formula; space group; case; method; remark; transition level above valence band (+1/0) [eV]; transition level below conduction band (+1/0) [eV]
ZnInGaO4; R3m; interstitial Au; HSE06 + a hydrogenic model with r²SCAN's band mass; "a lower state may be missing; spin-orbit coupling matters here, and is left out; less sure for a partly filled d or f shell; the host's gap may be too narrow; this method missed its lab check"; 3.03; 0.03